First-principles data

(111) surface of rhodium carrying 1.0 Br per nm² on the terrace, etch step *RhBr2 + *Br → RhBr3(g) (the Rh is an adatom, and takes Br from the terrace), cell area 0.99 nm² | RPBE//r²SCAN+rVV10 (remark: not checked against measurements; its electronic state is in doubt; r2SCAN+rVV10's magnetism here may be an artefact; the open-shell product is less sure; the product is barely a minimum) | E_des(product) 3.33 eV
(110) surface of molybdenum carrying 3.6 F per nm² on the terrace, etch step *MoF3 + *F → MoF4(g) (the Mo is an adatom, and takes F from the terrace), cell area 1.12 nm² | RPBE//r²SCAN+rVV10 (remark: not checked against measurements; a structure isn't fully relaxed; the open-shell product is less sure) | E_des(product) 2.43 eV | energy to desorb the gaseous product from its lowest-energy adsorbed form found 2.91 eV
TiN(111), with a full layer of NH in the places of the next N, reaction N-H* + Hf(NMe2)4 → N-Hf(NMe2)3* + HNMe2 (first ligand exchange), surface supercell of 0.93 nm² | RPBE//r²SCAN+rVV10 (remark: not checked against measurements; includes a rearrangement after desorption) | energy required to desorb the gaseous product -1.43 eV
Al0.25Ga0.75N (000-1) face covered with adsorbed hydrogen, reaction Mg(C5H5)2(g) + H* → MgC5H5* + C5H6(g) (exchange with a surface group; the molecule's C atom bonds to the surface group's H atom, and the rest of the molecule stays on the surface) at a surface N atom, 0.75 ML H coverage, 1.04 nm² surface cell | r²SCAN+rVV10 (remark: not checked against measurements; includes a rearrangement after desorption; one random arrangement of the alloy) | energy required to desorb the gaseous product -0.35 eV
a-SiO2 surface at a coverage of 4.1 Si-CH3 nm⁻², etch step (*O)2Si(CH3)2 + H2O(g) → (*O)2Si(CH3)(OH) + CH4(g) (H2O replacing CH3), cleavage of the 1.85 Å bond of the Si initially coordinated by O at 1.64 and 1.65 Å and C at 1.84 and 1.85 Å, cell area 1.45 nm² | r²SCAN+rVV10 (remark: not checked against measurements; a better way to the gas may need less; may include the release of crowding strain; one patch of a glass that a learned potential made; one site of one small amorphous model) | E_des of the gaseous product 0.27 eV
Si(100)-(2×1):Cl with one Cl on each dimer atom, etch step (*Si)2(*SiCl)Si• + Br2(g) → (*Si)2(*SiCl)SiBr + Br(g) (the dangling bond taking Br from Br2), cell area 1.18 nm² | rev-vdW-DF2//r²SCAN+rVV10 (remark: not checked against measurements) | E_des(product) 0.42 eV
W(110) with 0.9 F per nm² on its terrace, etch step *W + *F → WF(g) (the W is an adatom, and takes F from the terrace), 1.13 nm² cell | RPBE//r²SCAN+rVV10 (remark: not checked against measurements; a structure isn't fully relaxed; the open-shell product is less sure) | E_des(product) 5.62 eV
LaF3(0001), ligand transfer F* + Si(CH3)4 → CH3* + SiF(CH3)3, which hands CH3 to a top La atom (originally bonded to 9 F), cell area 1.33 nm² | ωB97M-V//r²SCAN+rVV10 (remark: not checked against measurements; includes a rearrangement after desorption; other bonds change too) | E_des(product) 0.05 eV
β-Si3N4(0001) with 6.0 NH2 and 6.0 NH per nm², reaction N-H* + WCl5 → N-WCl4* + HCl (first ligand exchange), 1.50 nm² cell | RPBE//r²SCAN+rVV10 (remark: not checked against measurements; includes a rearrangement after desorption; other bonds change too) | energy required to desorb the gaseous product -1.29 eV
hydroxylated α-Al2O3(1-102), with 4.1 terminal OH and 4.1 bridging OH per nm², etch step *Al + *OH + HBr(g) → *Al-Br + H2O(g) (HBr turning OH into H2O), cell area 1.22 nm² | HSE06-D3(BJ)//r²SCAN+rVV10 (remark: not checked against measurements; a better way to the gas may need less) | E_des(product) 1.52 eV
GaAs(110), with one OH on each top Ga and one H on each top As, etch step *Ga + *AsH2 + HF(g) → *Ga-F + AsH3(g) (HF turning AsH2 into AsH3; once the site has reacted with 1 HF), cell area 1.35 nm² | HSE06-D3(BJ)//r²SCAN+rVV10 (remark: not checked against measurements; a surface atom is also pulled from its site; includes a rearrangement after desorption; the surface is metastable, as it has a lower form) | E_des(product) -0.24 eV
hydroxylated HfO2 (monoclinic) (-111), 2.3 terminal + 2.3 bridging OH/nm^2, reaction O-H* + MoF6 → O-MoF5* + HF (first ligand exchange), surface supercell of 1.31 nm² | RPBE//r²SCAN+rVV10 (remark: not checked against measurements; includes a rearrangement after desorption; other bonds change too) | energy required to desorb the gaseous product -0.68 eV
pristine rutile TiO2(110), etch step *OH + *OH → *O + H2O(g) (H2O forming from OH and a neighbouring OH; once the site has reacted with 2 HBr), cell area 1.15 nm² | r²SCAN+rVV10 (remark: not checked against measurements; a better way to the gas may need less; sensitive to the slab's thickness) | E_des(product) 1.77 eV
(111) surface of aluminum carrying 3.6 Cl per nm² on the terrace, etch step *AlCl + *Cl → AlCl2(g) (the Al is an adatom, and takes Cl from the terrace), cell area 1.10 nm² | rev-vdW-DF2//r²SCAN+rVV10 (remark: not checked against measurements; other bonds change too; the open-shell product is less sure) | E_des(product) 2.13 eV
GaN(10-10) with each topmost Ga capped by one OH and each topmost N by one H, etch step *Ga + *NH2 + HF(g) → *Ga-F + NH3(g) (HF turning NH2 into NH3; once the site has reacted with 1 HF), in-plane cell area of 0.99 nm² | HSE06-D3(BJ)//r²SCAN+rVV10 (remark: not checked against measurements; a better way to the gas may need less) | E_des of the gaseous product 0.58 eV
m-ZrO2(001) surface hydroxylated with 7.5 bridge-bonded OH per nm², reaction O-H* + ZrCp(NMe2)3 → O-Zr(C5H5)(NMe2)2* + HNMe2 (first ligand exchange), surface supercell of 1.07 nm² | HSE06-D3(BJ)//r²SCAN+rVV10 (remark: not checked against measurements; includes a rearrangement after desorption) | energy required to desorb the gaseous product -0.28 eV
(0001) surface of ruthenium carrying 1.0 Cl per nm² on the terrace, etch step *RuO2Cl + *Cl → RuO2Cl2(g) (the Ru is an adatom, and takes Cl from the terrace), cell area 1.01 nm² | r²SCAN+rVV10 (remark: not checked against measurements; a structure isn't fully relaxed) | energy to desorb the gaseous product from its lowest-energy adsorbed form found 6.13 eV
(110) surface of niobium carrying 4.9 Cl per nm² on the terrace, etch step *NbOCl2 + *Cl → NbOCl3(g) (the Nb is an adatom, and takes Cl from the terrace), cell area 1.23 nm² | rev-vdW-DF2//r²SCAN+rVV10 (remark: not checked against measurements) | E_des(product) 4.48 eV
clean Si(001)-(2×1) apart from the reaction site, reaction H* + H* → H2(g) (recombinative desorption) at facing atoms of two dimer rows (Ge-H and Ge-H), surface supercell of 2.36 nm² | rev-vdW-DF2//r²SCAN+rVV10 (remark: not checked against measurements; a bare dimer is flat rather than buckled in some state; a state with two lone dangling bonds may have a lower, spin-polarized form; includes a rearrangement after desorption) | energy required to desorb the gaseous product -0.77 eV
bare tetragonal SrTiO3(001), SrO-ended, etch step *OH + *OH → *O + H2O(g) (H2O forming from OH and a neighbouring OH; once the site has reacted with 2 HCl), 1.21 nm² cell | ωB97M-V//r²SCAN+rVV10 (remark: not checked against measurements; the product is barely a minimum) | E_des(product) 1.03 eV
(0001) face of 4H-SiC with every outermost silicon atom terminated by a single OH, etch step (*C)3Si(OH) + H2O(g) + H2O(g) → (*C)2Si(OH)2 + *CH + H2O(g) (H2O breaking the Si-C back bond, with a second H2O as the proton's relay), in-plane cell area of 0.98 nm² | RPBE//r²SCAN+rVV10 (remark: not checked against measurements; a better way to the gas may need less; on the hexagonally stacked one of this polytype's two terraces) | E_des of the gaseous product 0.12 eV
In2O3(111) (bixbyite, Ia-3, fluorinated surface, 3.4 F/nm²), ligand transfer F* + Si(CH3)3(NMe2) → NMe2* + SiF(CH3)3, which hands NMe2 to a top In atom (originally bonded to 3 O and 3 F), cell area 1.78 nm² | HSE06-D3(BJ)//r²SCAN+rVV10 (remark: not checked against measurements; includes a rearrangement after desorption; the product has a lower form) | E_des(product) -0.07 eV
otherwise clean Ge(001)-2×1, with one C atom as the first atom's partner in its dimer, reaction Cl* + H* → HCl(g) (recombinative desorption) at neighbouring atoms of two dimers in one row (Ge-Cl and Ge-H), 2.56 nm² cell | rev-vdW-DF2//r²SCAN+rVV10 (remark: not checked against measurements) | energy required to desorb the gaseous product 0.09 eV
Cl-covered Ge(110), reaction P(SiH3)3(g) + Cl* → P(SiH3)2* + SiH3Cl(g) (exchange with a surface group; the two bonds swap partners) at a surface Ge atom, 1.36 nm² cell | rev-vdW-DF2//r²SCAN+rVV10 (remark: not checked against measurements; includes a rearrangement after desorption; includes the strain of a crowded layer) | energy required to desorb the gaseous product -1.75 eV